Calculations on a C atom (bonded to 3 H and C; one of 6 alike) of intact adsorbed SiH2(NHtBu)2 on hydroxylated m-HfO₂(1̄11) slab with 2.3 singly coordinated and 2.3 bridge-bonded OH groups per nm² of surface (adsorbed at an areal density of 0.76/nm²) with HSE06 ΔSCF on r2SCAN+rVV10 geometries (remark: not checked against measurements) yield a core-level C 1s binding-energy shift (relative to C bonded to 3 H and C in gaseous SiH2(NHtBu)2) of -0.73 eV.
Calculations on the isolated neutral Co–Au diatomic system (lowest potential curve found, separated-atom asymptote set to zero) with scalar-relativistic PBE0 (remark: not checked against measurements) yield an interaction energy ΔE_int at 0.8 Å of 435.5 eV, an interaction energy ΔE_int at 0.9 Å of 260.6 eV, an interaction energy ΔE_int at 1 Å of 161.0 eV, an interaction energy ΔE_int at 1.1 Å of 101.6 eV, an interaction energy ΔE_int at 1.2 Å of 64.66 eV and an interaction energy ΔE_int at 1.3 Å of 41.31 eV.
Calculations on a random distribution of interstitial carbon in Co in #194 (defect-to-lattice-site ratio 6.2:100, initial spin moments aligned parallel) with DFT (PBEsol) yield an approximate Co share of the projected DOS at the Fermi level of 100 % and an approximate C share of the projected DOS at the Fermi level of 0.0 %.
Calculations on a Ti atom (bonded to 4 N, and to 2 Ni of the surface) of intact adsorbed Ti(NMe2)4 on bare NiAl (110) substrate (adsorbed at an areal density of 1.08/nm²) with RPBE ΔSCF on r2SCAN+rVV10 geometries (remark: its lab check passed, but had no case like this; its calibration, in a metal, may not carry over; less sure for a transition metal in a compound) yield a Ti 2p3/2 binding energy (referenced to the Fermi level, calibrated to one measured line) of 455.25 eV.
Calculations on the gas-phase reaction In(OH)3 → In(OH)2 + OH with CCSD(T)//PBE0-D3(BJ) (remark: not checked against measurements) yield an enthalpy of bond dissociation at 298 K of 349.4 kJ mol⁻¹.
With unimolecular rate theory on ωB97M-V//PBE0-D3(BJ), we obtain for gaseous CH3C(CH3)NC(CH3)O (at 10 Pa with 100 Pa N₂ as the bath gas) (remark: this method missed its lab check on main-group rates; faster routes may be missing) a lg(k_upper / s⁻¹) at 100 °C, one-step unimolecular decomposition, sum over channels of -24.7, a lg(k_upper / s⁻¹) at 200 °C, one-step unimolecular decomposition, sum over channels of -15.3, a lg(k_upper / s⁻¹) at 300 °C, one-step unimolecular decomposition, sum over channels of -9.2, a lg(k_upper / s⁻¹) at 400 °C, one-step unimolecular decomposition, sum over channels of -4.9 and a temperature at which the upper bound on the total single-step unimolecular decomposition rate constant reaches 0.01 s⁻¹ of 490 °C.
Calculations on the gas-phase ligand exchange Rh(acac)(cod) + SiH2Cl2 → Rh(cod)Cl + SiH2ClOC(CH3)(CHC(CH3)(O)) (acac: acetylacetonate, cod: 1,5-cyclooctadiene) with transition-state theory with Eckart tunneling on PW6B95-D3(BJ)//ωB97X-D3(BJ) (remark: not checked against measurements) yield a log10 k at 100 °C (high-pressure limit, k in cm³ molecule⁻¹ s⁻¹) of -22.9, a log10 k at 200 °C (high-pressure limit, k in cm³ molecule⁻¹ s⁻¹) of -21.4, a log10 k at 300 °C (high-pressure limit, k in cm³ molecule⁻¹ s⁻¹) of -20.4 and a log10 k at 400 °C (high-pressure limit, k in cm³ molecule⁻¹ s⁻¹) of -19.6.
Calculations on a Zn atom (bonded to 4 O; 3.10 Å from the defect) at an O vacancy holding one H (charge -1; as H on metal; the missing O was bonded to 1 In, 1 Ga and 2 Zn; nearest metals Zn at 1.6 Å, In at 2.0 Å, In at 2.2 Å, Zn at 2.3 Å and Ga at 3.0 Å) in amorphous In-Ga-Zn oxide (In:Ga:Zn = 4:2:3) with DFT (r2SCAN) (remark: such values missed their lab check; a learned potential made the glass; it may ionize in a larger cell; metals trap two of the electrons, and in HSE06 such forms are almost never as stable as charge +1) yield a C_Q (e²qQ/h) of ⁶⁷Zn of 15.5 MHz and an asymmetry η_Q of the quadrupole coupling tensor of 0.07.